Computed values

Q: What does r2SCAN+rVV10 give for Ba$_2$Sn$_2$As$_2$P (C2/m)?
A: The interband contribution to ε$_2$ at 0.5 eV is 8.0, the interband contribution to ε$_2$ at 0.75 eV is 6.1, the interband contribution to ε$_2$ at 1 eV is 5.9, the interband contribution to ε$_2$ at 1.25 eV is 8.9, the interband contribution to ε$_2$ at 1.5 eV is 8.8 and the interband contribution to ε$_2$ at 2 eV is 11.